{"formula": "Bi4Ge5IrO18", "sg": "Pm", "xc": "DFT-r2SCAN", "crystal density [g/cm3]": 6.68, "energy relative to the most stable decomposition products [meV/atom]": 130, "E_coh [eV atom⁻¹]": 4.55}
{"formula": "Hf2Al4C5", "sg": "R-3m", "xc": "DFT-r2SCAN", "minimum site-exchange energy of two unlike atoms [eV]": 2.82}
{"formula": "Co7Ge", "sg": "Pmm2", "case": "interstitial C", "xc": "DFT-r2SCAN", "C binding energy (one added atom) [eV]": -1.20, "partial atomic volume of a single added C atom [Å³]": 6.0, "C-induced change in net cell magnetic moment (one atom added) [Bohr magnetons]": -1.7}
{"formula": "Ta3SnS6", "sg": "P63/mcm, no. 193", "xc": "DFT-r2SCAN", "formation enthalpy [eV atom⁻¹]": -1.14}